thermal ALD of CuAl2 on Al/Cu-terminated θ-CuAl2(101) from [CuI]3, then AlH3(N(CH3)3), doses: 10 Pa for 2 s then 100 Pa for 10 s, with 5 s purges by a mean-field microkinetic model on optB88-vdW//rev-vdW-DF2 (worse than guessing on published processes) (remark: this model missed its lab check; growth may be false or begin too cold, as the functionals may put it too far downhill; growth from the precursor alone may be false; some by-products' volatility is assumed; saturation is unsure, as dense layers rebuild the surface; unlimited, CVD-like growth from an endless supply of gas, off the film's composition; the co-reactant alone keeps depositing its own metal) -> net Al atom uptake per ALD cycle at 300 °C 1.3e+06 atoms/nm², net Cu atom uptake per ALD cycle at 300 °C 13000 atoms/nm², net Al atom uptake per ALD cycle at 400 °C 6.1e+06 atoms/nm², net Cu atom uptake per ALD cycle at 400 °C 78000 atoms/nm²